{"compound": "isolated system of one neutral rhodium atom and one neutral mercury atom", "system": "in the lowest electronic state located", "method": "scalar-relativistic r2SCAN", "energy of the next electron configuration found above the lowest (2 Å apart) [eV]": 0.02, "energy of the next electron configuration found above the lowest (2.2 Å apart) [eV]": 0.19, "energy of the next electron configuration found above the lowest (2.4 Å apart) [eV]": 0.10, "energy of the next electron configuration found above the lowest (2.6 Å apart) [eV]": 0.04}
{"compound": "reaction WOCl4(g) + 7 SiHCl3(g) → WSi2(s) + 4 SiCl4(g) + SiCl3OH(g) + 6 HCl(g)", "method": "ωB97M-V with measured sublimation enthalpies and rev-vdW-DF2's formation energy of the solid", "remark": "this method missed its lab check", "reaction enthalpy at 298 K [eV]": -0.31}
{"compound": "the gas-phase ligand exchange TaF5 + SiH3N(CH3)2 → Ta(N(CH3)2)F4 + SiH3F", "method": "PBE0-D3(BJ)//ωB97X-D3(BJ)", "remark": "not checked against measurements", "activation enthalpy at 298 K (from separated reactants, singlet path) [kJ/mol]": -19.6}
{"compound": "gas-phase electron-impact dissociative ionization e + SiH4 → SiH3⁺ + H + 2e", "method": "r2SCAN-D4//ωB97X-D3(BJ)", "remark": "not checked against measurements", "thermochemical threshold energy at 0 K [eV]": 12.05}